Calculated properties

La2NiOsO6 (lanthanum nickel osmium oxide) [R-3, no. 148] | r²SCAN | Curie point T_c 103 K | magnetic ordering temperature in the mean-field approximation 147 K | Curie–Weiss θ -160 K | energy width of the spin-wave spectrum 50 meV
Y5Si2Bi [I4/mcm, no. 140] | r²SCAN | Curie point T_c 154 K
A15 Ta3Au [Pm-3n] | r²SCAN | Curie point T_c 18 K
AgPdIrO6 (silver palladium iridium oxide) [P-31c, no. 163] | r²SCAN | Curie point T_c 38 K | magnetic ordering temperature in the mean-field approximation 59 K | Curie–Weiss θ 59 K
La-Co-In compound La8Co4In [C2/m, no. 12] | r²SCAN | Curie point T_c 105 K | energy width of the spin-wave spectrum 221 meV
V-Mn-Ru compound V4Mn5Ru [P4/mmm, no. 123] | r²SCAN (remark: may be wrong, to judge by measurements) | Curie point T_c 2480 K | magnetic ordering temperature in the mean-field approximation 3560 K | Curie–Weiss θ -5620 K | energy width of the spin-wave spectrum 874 meV | spin-wave stiffness 4250 meV Å² | exchange stiffness constant A_ex 53 pJ/m
EuAl2Si2O8 [P-3, no. 147] | r²SCAN+U | Curie point T_c 0.42 K | magnetic ordering temperature in the mean-field approximation 0.75 K | Curie–Weiss θ 0.75 K | energy width of the spin-wave spectrum 0.083 meV
Sr-Ni-Ir compound SrNi2Ir [R3m, no. 160] | r²SCAN | Curie point T_c 88 K